DFT results

AgAlS2 (P3m1) (biaxially strained by +0.5% in the (10-10) plane) was studied in SCAN+rVV10, where its strain energy equals 0.487 meV/atom and its mean biaxial stress (tension positive) equals 0.693 GPa.